Simulation summary

PET-OMAD-S (machine-learned potential) run on orthorhombic Cs2PdTe2 (Immm, orthorhombic) finished: volume = 37.1 A^3/atom
vdW-DF-C09 run on trigonal Ba3AsPO2Se6 (P3m1, trigonal) finished: volume = 27.6 A^3/atom